First-principles data

TiAl2 [Fm-3m] was studied in PET-OMAD-S (machine-learned potential), where its shear modulus (Hill average) equals 13.87 GPa, its Young's modulus (Hill average) equals 38.94 GPa, its elastic constant C11 equals 81.19 GPa, its elastic constant C12 equals 60.99 GPa, its elastic constant C44 equals 17.14 GPa and its Poisson's ratio (Hill average) equals 0.404. InBN2 [P-4m2] (+1% biaxial strain in the (110) plane) was studied in HSE06@PBE, where its computed band gap equals 1.85 eV.